Simulation summary

orthorhombic In3TiAl2Sb6 (Pmm2, No. 25) | PBEsol | total magnetic moment per atom 0.08 μB per atom
rhombohedral CsK2Cu3As2 (R-3m, No. 166), at 4 GPa | WC | calculated smallest valence-to-conduction band gap at the same k-point 0.645 eV
rhombohedral Ga2Al5As4Sb3 (R3m, No. 160) | LC-ωPBE | calculated smallest valence-to-conduction band gap at the same k-point 4.915 eV
cubic Sr2ZrAlO6 (Fm-3m, No. 225) | PBEsol (remark: without LO-TO splitting) | ω_max(Γ) 789 1/cm